PW91 gives a (001)-oriented surface of Hf2Au intermetallic in I4/mmm (film thickness 5.8 Å) a density of states N(E) averaged over approximately E_F ± 0.2 eV of 1.976 states/eV per atom. DFT (PBEsol) predicts that copper replacing ruthenium in RuIrCo3 intermetallic in Cm (with 14.3% copper) has an a-axis length of 8.359 Å, a b of 2.579 Å, a unit-cell parameter c of 6.207 Å, an avg. dopant–NN distance (12 neighbors) of 2.547 Å and a per-atom volume change ΔV/V_0 of -0.185 %.